Simulation summary

RPBE gives the (110) surface of Cd2V2O7 (space group C2/m) an adsorption energy of H by RPBE of 0.32 eV.

RPBE gives the (110) surface of FeCo (space group Fd-3m) (slab: large) an adsorption energy of H by RPBE of -0.45 eV, an adsorption energy of N by RPBE of -0.52 eV and an adsorption energy of H less that of N by RPBE of 0.06 eV.

RPBE gives the (11-22) surface of HfRhSn (space group P-62c) an adsorption energy of H by RPBE of -0.64 eV, an adsorption energy of CO by RPBE of -1.438 eV and an adsorption energy of H less that of CO by RPBE of 0.79 eV.

RPBE gives the (110) surface of Zr2BN (space group P4/mmm) (slab: large) an adsorption energy of H by RPBE of -0.54 eV.

RPBE gives the (010) surface of BaMn2O3 (space group Immm) an adsorption energy of H by RPBE of 0.33 eV.

RPBE predicts that the (211) surface of Ir5Ge7 (space group I4mm) has an adsorption energy of H by RPBE of -0.64 eV, an adsorption energy of OH by RPBE of 0.01 eV and an adsorption energy of H less that of OH by RPBE of -0.65 eV.

RPBE predicts that the (101) surface of Ni4CuZn3 (space group I4/mmm) (slab: large) has an adsorption energy of H by RPBE of -0.579 eV, an adsorption energy of CO by RPBE of -1.60 eV and an adsorption energy of H less that of CO by RPBE of 1.03 eV.

RPBE gives the (100) surface of NbO (space group Pm-3m) an adsorption energy of H by RPBE of -0.463 eV.